formula; space group; method; formation energy [eV/atom]
GaGeSi6; No. 146; PBEsol; 0.14
AsBiSb2Sc4; No. 10; PET-OMAD-S (machine-learned potential); -1.01
AlGe2In3S2; No. 5; r²SCAN; -0.40
Hf3InMn2; No. 65; AM05; -0.08
Hf3Sc3Ru4Ga2; I4/mmm; PET-OMat-S (machine-learned potential); -0.66
Au2BaSn2; No. 11; TM; -0.62
Tl2Sn2S3; C2/m; r²SCAN; -0.47
CSi4Sn; No. 44; LDA; 0.36
Ba3Ag2Cd2As4; P-3m1; r²SCAN; -0.89
AuBiO6Sr2; No. 12; r²SCAN; -1.74
Br2Cl2CsInRb2; No. 10; LDA; -1.98
HfIn9Zr2; No. 69; PBEsol; -0.25